Computed values

1. GeBiSbTe4, sheet: PW91 (remark: doubtful) IP 5.3 eV
2. Sb2SeTe2, sheet, +1% biaxial strain in its plane: revPBE (remark: doubtful) IP 5.0 eV